Pb<sub>4</sub>SnTe<sub>5</sub> (space group I4/mmm) / MACE-MPA-0 (machine-learned potential) / heat of formation: -0.41 eV/atom